DFT results

Formula, Space group, System, Functional, Volume [Å³/atom]
ordered W₀.₅Mo₀.₅Rh, Cmmm, -, DFT-PBEsol, 14.4
Pb₅Sn₃Rh₄, P4̄3m, +2.4% uniaxial strain along [110], rMS-RPBEl, 23.2
InSr₃O, Pm3̄m, -1% biaxial strain in the (001) plane, revTPSS, 28.0
In₂NiPd, Fm3̄m, -, DFT (LDA), 15.6
GeSi₆C, R3m, +2.4% uniaxial strain along [1-100], DFT-HSE06, 18.3
Ag₂KFrTe₂, P3̄m1, -, DFT-PBEsol, 33.9
KCl₃, R3̄m, -, DFT-HSE06, 39.8
GaRhRuHf, F4̄3m, +3% biaxial strain in the (001) plane, PET-OMat-S (machine-learned potential), 16.0
Al₂B₄N₅Sb, R3, -, DFT-PBEsol, 9.8
CuTiB, Cmcm, -2.25% biaxial strain in the (001) plane, N12, 10.4
GaSiSb, P-3m1, -, SevenNet-l3i5 (machine-learned potential), 25.8
Zr2PbGeS6Se2, Cm, -, rVV10, 24.3